{"compound": "CH3CH2CH2 adsorbed on Al/Sc-terminated Al3Sc(111)", "method": "rev-vdW-DF2", "net Bader charge on the adsorbate [e]": -0.75, "work function change on adsorption (one adsorbate per 1.16 nm²) [eV]": -0.50, "highest harmonic wavenumber of the adsorbate [cm-1]": 3013}